Computed values

Compound  Symmetry  System  experimental value  Theory  Result
Rb2CuScCl6 (rubidium copper scandium chloride)  Fm-3m, #225  -  -  r²SCAN+rVV10  magnetic moment 0.00 μB/atom
Ca3Co7Ni2B6  Cmmm  -  -  DFT-r2SCAN  magnetization 0.05 T; magnitude of the spin polarisation P at the Fermi energy 5 %; ferromagnetic stabilization energy relative to the lowest competing magnetic order -8 meV per magnetic atom
Cs2ZnSiO4  Imm2, #44  -  -  r²SCANh  magnetic moment 0.00 μB/atom
(C2H3N3)2(I2)  P-1, #2  -  -  DFT-HSE06  theoretical E_gap 3.30 eV
intermetallic K2NaScBi2  Ibam, #72  -  -  r²SCAN+rVV10  density 4.37 g/cm3; formation energy with respect to competing phases -49 meV/atom; E_coh 2.74 eV/atom
MnPd2F6  Aea2  -  -  r²SCAN+U  enthalpy of formation -1.90 eV/atom
CsLuO2  P63/mmc  -  CsLuO2 (phase not stated): density 7.8 g/cm³  DFT-HSE06  theoretical direct band gap 4.44 eV; density 7.97 g/cm3; formation energy with respect to competing phases 4 meV/atom
Lu2NbO5F  P2/c, #13  -  -  DFT-HSE06  enthalpy of formation -3.47 eV/atom
intermetallic MgHg2  I4/mmm, #139  -  -  DFT-r2SCAN  magnetic moment 0.00 μB/atom
ZnBeS2 (zinc beryllium sulfide)  Cm, #8  -  -  DFT-HSE06  theoretical direct band gap 4.71 eV
NaBaVO4  Cc  -  -  r²SCAN+rVV10  mean atomic volume 16.2 Å³/atom
KTaF6  P42/mcm  -  -  DFT-r2SCAN  electronic part of the relative permittivity at the r²SCAN level 2.03
LaRh6Ge4 (lanthanum rhodium germanide)  P-6m2, #187  -  -  DFT-r2SCAN  mean atomic volume 15.8 Å³/atom
B2 EuTe  -  -  -  DFT-r2SCAN  rigidity modulus 14 GPa; elastic modulus 38 GPa
intermetallic Hf2NiGa8  P4/mmm, #123  -  -  DFT-r2SCAN  mean atomic volume 16.2 Å³/atom
PbMnO(BO3)  Pnma, #62  -  -  r²SCAN+U+rVV10  enthalpy of formation -2.11 eV/atom
CuMoF8 (copper molybdenum fluoride)  P21, #4  -  -  r²SCAN+U  mean atomic volume 14.6 Å³/atom
CeNiB4 (cerium nickel boride)  Cmmm, #65  -  -  DFT-r2SCAN  density 6.66 g/cm3; formation energy with respect to competing phases 125 meV/atom; E_coh 6.05 eV/atom; total density of states (TDOS) at EF 0.53 per eV per atom
GaOBr  Pca21, #29  -  -  DFT-HSE06  theoretical direct band gap 3.30 eV
gypsum (CaSO4·2H2O)  -  -  density 2320 kg/m³ (natural)  r²SCAN+D3  density 2.38 g/cm3; formation energy with respect to competing phases 2 meV/atom
Li3TlO3 (lithium thallium oxide)  P-31m, #162  -  -  DFT-HSE06  mean atomic volume 10.6 Å³/atom
Tl2AgVS4 (thallium silver vanadium sulfide)  Fddd, #70  share: 13  -  PBE0 with 13% exact exchange  PBE0 bandgap (13% HF exchange) 1.97 eV
ZnPd2O4 (zinc palladium oxide)  I41/amd, #141  -  -  DFT-r2SCAN  theoretical direct band gap 0.23 eV
intermetallic MgMn3CoNi3  Pmmm, #47  -  -  DFT-r2SCAN  mean atomic volume 12.4 Å³/atom